First-principles data

Crystal & Symmetry & Functional & Result & observed \\
\hline
potassium cuprate(III) & Cmcm, orthorhombic & r²SCAN+U & density 3.24 g/cm³ & - \\
yellow-phase rubidium tin triiodide & - & r²SCAN+rVV10 & density 4.52 g/cm³; energy above competing phases 15 meV/atom; cohesive energy 2.74 eV/atom & - \\
YScO3 & Ibca & DFT-r2SCAN & density 4.51 g/cm³; energy above competing phases 38 meV/atom; cohesive energy 7.16 eV/atom & YScO3 (perovskite, Pnma): density = 4.931 g/cm³ (from unit-cell volume) \\
BiI3 & P-3m1 & DFT-PBE & density 5.53 g/cm³; energy above competing phases 291 meV/atom; cohesive energy 1.81 eV/atom & BiI3 (R-3): density = 5.778 g/cm³ (293 K), cohesive energy = 1.62 eV per atom (heats of formation) \\
HfTaO₃(BO₃) & P2₁, monoclinic & DFT-PBE & density 7.23 g/cm³; energy above competing phases 83 meV/atom; cohesive energy 7.24 eV/atom & - \\
KCuP & P6₃/mmc, hexagonal & r²SCAN+rVV10 & density 3.33 g/cm³; cohesive energy 3.18 eV/atom; states at Fermi level 0.65 per eV per atom & - \\
garnet-type Na₃Li₃Cr₂F₁₂ & - & r²SCAN+U & density 3.05 g/cm³; energy above competing phases -9 meV/atom & density = 2.99 g/cm³ (garnet, powder, experimental density, not X-ray) \\
bismuth selenide bromide & P3m1, trigonal & r²SCAN+rVV10 & density 6.45 g/cm³; energy above competing phases 7 meV/atom; cohesive energy 2.87 eV/atom & BiSeBr (Pnma): density = 6.94 g/cm³ (298 K, X-ray) \\
lanthanum chromate(V) & I4₁/amd, tetragonal & r²SCAN+U & density 4.71 g/cm³; energy above competing phases -1 meV/atom & - \\
La2MnGaO6 & P21/c & DFT-PBE & density 6.62 g/cm³; energy above competing phases 39 meV/atom; cohesive energy 5.98 eV/atom & - \\
UCoNi & Cmcm, orthorhombic & DFT-r2SCAN & density 13.90 g/cm³; energy above competing phases 46 meV/atom; cohesive energy 5.10 eV/atom; states at Fermi level 1.23 per eV per atom & - \\
alpha-germanium monotelluride & R3m, rhombohedral & r²SCAN+D4 & density 5.94 g/cm³ & density = 6.2 g/cm³ (approximate) \\
LuHfS₂ & P6₃/mmc, hexagonal & DFT-PBE & density 9.42 g/cm³; energy above competing phases 58 meV/atom; cohesive energy 5.77 eV/atom; states at Fermi level 0.18 per eV per atom & - \\
Sm2Zn7Sb7 & R3m & DFT-r2SCAN & density 6.22 g/cm³; energy above competing phases 42 meV/atom; states at Fermi level 0.16 per eV per atom & - \\
Co3Mn7O16 & Pm & r²SCAN+U & density 5.10 g/cm³; energy above competing phases 14 meV/atom & - \\
Zr₂VRe₃ & P6₃/mmc, hexagonal & DFT-r2SCAN & density 12.78 g/cm³; cohesive energy 6.88 eV/atom; states at Fermi level 0.72 per eV per atom & - \\